vasilite (Pd16S7), (3 2 1)-oriented surface by RPBE → surface energy 0.72 J/m²
chalcopyrite As2MgSn (1 1 0) surface by band alignment in G0W0 (on r2SCAN's bands) (remark: about 0.3 eV less on a face of like energy) → ionisation energy by G0W0 at the most stable face 5.97 eV, electron affinity by G0W0 4.48 eV
BaSe3Y2 (P-3m1) by r2SCAN+rVV10 → bulk modulus 68 GPa
SrCa15Ge16N32 (I-4) by r2SCANh → volume 13.1 Å³ per atom
BaO2Tl2 (R-3m) by DD-r2SCANH with spin-orbit coupling → excess of the least direct gap over the band gap by DD-r2SCANH 0.19 eV
Eu3InO (Pm-3m), (100) surface by r²SCAN (remark: on the Eu2O side of (100), N next to Eu, H to O) → barrier to splitting adsorbed NH3 in r2SCAN 0.68 eV, barrier to splitting gaseous NH3 in r2SCAN 0.14 eV, energy of NH3's fragments side by side in r2SCAN 0.06 eV, transition-state energy for splitting NH3 in r2SCAN 0.138 eV
Ag24FeSn7 (Imm2) by LDA (remark: the magnetic order is undecided) → largest atomic moment 2.95 μB, magnetisation 0.06 T, size of the spin polarisation at Fermi level 27 %, lead of parallel spins over the best other order 2 meV per magnetic atom
In2Mg3Pd4 (P-3m1) by r2SCAN+rVV10 → magnetic moment 0.00 μB per atom